Na2H2SbCl [Pm] / MS2 / computed smallest direct gap 1.116 eV
MgSiO3 (magnesium metasilicate) [C2/m] / LDA / E_f -3.18 eV/atom; vs measured: MgSiO3 (phase not stated): formation enthalpy = -370.2 kcal/mol (298 K)
wurtzite Si0.5Ge0.5 [P6_3mc], -1.2% uniaxial strain along [11-20] / PBE0 / computed smallest direct gap 1.817 eV
Sc3Zr2N3O4 [Immm] / SevenNet-l3i5 (machine-learned potential) / E_f -2.04 eV/atom
ZnSO4 (zinc(II) sulfate) [F-43m] / HSE03 / computed VBM–CBM gap 6.21 eV
VTiGe2 [Cmmm] / PBE / volume 15.4 Å^3/atom
ScCrH2 [Pmmm], +1% uniaxial strain along [001] / PBE / net magnetization 0.55 Bohr magnetons per atom
HfZrNb2Se8, two-dimensional structure, on the lattice of HfZrTi2Se8 / PBEsol / E_vac − EF 5.07 eV